We ran rev-vdW-DF2 on a parallel bilayer of BN in Ab Ab stacking (under 0.5 GPa of vertical compressive stress, atomic planes lettered upward, capitals mark anions) (remark: not checked against measurements; sensitive to the choice of valence shells) and found that its energy (enthalpy) relative to Ab Bc stacking is 30.67 meV per unit cell and its spacing of the atomic planes bounding the van der Waals gap is 3.506 angstrom.